Simulation summary

Within MACE-MPA-0 (machine-learned potential), AuBiOTe (space group Cmme) is found to have a bulk modulus of 68 GPa.